Computed values

formula; case; method; remark; result
4H-silicon carbide; ruthenium substituting for silicon, 4H polytype, charge -1, spin 1/2, on the hexagonal site of Si, about Cs symmetry, nucleus: C with 3 Si at 1.85 to 1.87 Å and 1 Ru at 2.00 Å, 2.0 Å from the atom with the most spin, mean of 2 alike; HSE; -; "principal ¹³C hyperfine value (smallest in size) -2.67 MHz; principal ¹³C hyperfine value (middle in size) -11.7 MHz; principal ¹³C hyperfine value (largest in size) -12.7 MHz; core-polarization part of the isotropic ¹³C hyperfine coupling -1.46 MHz"
the aqueous cleavage of the Si-O bond of Si(CH3)3-OH (a cluster model of a low-k organosilicate) by acid hydrolysis with H3O⁺; 3 further explicit waters, etchant at 1 mol/L, direct path with no adduct; DLPNO-CCSD(T)/CBS//B3LYP-D4 plus ωB97M-V/SMD solvation; "this method missed its lab check; a structure keeps a stray imaginary mode; probably too high, as the hydronium must stay beside the bond"; Gibbs energy of the product complex relative to the separated reactants (25 °C) 29.1 kJ/mol
amorphous InGaZnO₄ with 6.9 × 10¹⁴ OH groups/cm²; reaction O-H* + W(NtBu)2(NMe2)2 → O-W(NtBu)2(NMe2)* + HNMe2 (first ligand exchange), cell area 1.16 nm²; transition-state theory on HSE06-D3(BJ)//r2SCAN+rVV10; "r2SCAN+rVV10 missed its lab check on barriers; crowded by its periodic images; one patch of a glass that a learned potential made"; "log10 of the rate constant of crossing the barrier in s⁻¹ (from the adsorbed state, 100 °C) 10.6; log10 of the rate constant of crossing the barrier in s⁻¹ (from the adsorbed state, 200 °C) 10.9; log10 of the rate constant of crossing the barrier in s⁻¹ (from the adsorbed state, 300 °C) 11.0; log10 of the rate constant of crossing the barrier in s⁻¹ (from the adsorbed state, 400 °C) 11.1"
bare Ge(100), with buckled dimers (p(2×2)); reaction AlCl3 → AlCl2* + Cl* (dissociative adsorption), 1.28 nm² cell; HSE06-D3(BJ)//r2SCAN+rVV10; "r2SCAN+rVV10 missed its lab check on barriers; the saddle may be that of another motion"; "activation barrier (from the adsorbed state) 0.51 eV; transition-state energy (relative to the separated reactants) -1.44 eV; reverse barrier 0.07 eV; overall barrier (largest rise from any state to a later one) 0.51 eV"
amorphous indium gallium zinc oxide with an atomic ratio of In:Ga:Zn = 1:3:2; "In atom (bonded to 5 O; to 4 O without the defect; 2.57 Å from the defect) at interstitial H (charge +1; as a hydroxyl; nearest metals Zn at 2.2 Å, Zn at 2.4 Å, In at 2.6 Å, Zn at 2.6 Å and Ga at 2.9 Å)"; r²SCAN; "such values missed their lab check, which had only other elements; a learned potential made the glass"; "quadrupole coupling C_Q of ¹¹⁵In -222 MHz; field-gradient asymmetry η 0.33"
gaseous PFBr2; name: dibromofluorophosphine; binary-encounter-Bethe (BEB) theory on Hartree-Fock orbitals with an ωB97M-V threshold; this method missed its lab check; peak total electron-impact ionization cross section 11.2 Å²
NH₃-mediated W–O bond hydrolysis in WO₂(OH)–OWO₂OH (WO₃ cluster model) in water; 3 extra explicit H2O, [etchant] = 1 M, hydrolysis pathway; ωB97M-V/SMD//B3LYP-D4; "this method missed its lab check; the change with temperature is unreliable; the vibrations don't confirm a saddle; the metal has fewer neighbors than in many solids, so may react far more easily than its film; the metal may hold too few waters; ωB97M-V's barriers on metals are below measured ones; forms with a further bridge, which can be much lower, were left out"; "Gibbs energy barrier at 80 °C (largest rise from the reactants or any minimum reached first) 44.6 kJ/mol; log10 of the Eyring rate per bond in s⁻¹ (80 °C, 1 mol/L of etchant) 6.3"
a single Ni adatom on Rh(111); -; RPBE; the same calculation in r2SCAN+rVV10 missed its lab check on metal adatoms; adsorption energy from the free atom (negative if bound) -3.196 eV